First-principles data

[r2SCAN ΔSCF on r2SCAN+rVV10 geometries] bare, unpassivated (10-10) AlN, surface Al atom (bonded to 3 N, and to C of the adsorbate; 0.1 Å above the adsorbate-free surface's top heavy atom) beside intact adsorbed AlEt3, adsorbed at a surface density of 1.08 × 10¹⁴ per cm² (remark: its lab check passed, but had no case like this; partly dissociated, with a bond stretched by over 18%; its calibration, in a metal, may not carry over; at best metastable, as a reacted form is lower): Al 2p3/2 BE (vs. E_vac of the adsorbate-free surface, one-point calibration to experiment) = 78.12 eV
[PBEsol on r2SCAN geometries] tantalum hemicarbide (P-3m1, trigonal), osmium in an interstitial position (Os_{i}) (remark: not checked against measurements; a lower, disordered structure isn't counted): heat of solution of Os from bulk osmium = 6.99 eV